DFT results

According to GGA-PBEsol, Ir3Ga (P4/mmm) (remark: doubtful) has a Drude plasma energy (along c) of 5.375 eV.